Simulation summary

When HfZr4 [#71] ((010) plane strained biaxially by +1%) is calculated with PET-MAD-S 1.6 (machine-learned potential) (remark: without LO-TO splitting), the highest Γ-point phonon frequency is 172 cm-1. When InGaP2O8 [C2] is calculated with HSE (remark: without LO-TO splitting), the highest Γ-point phonon frequency is 1195 cm-1.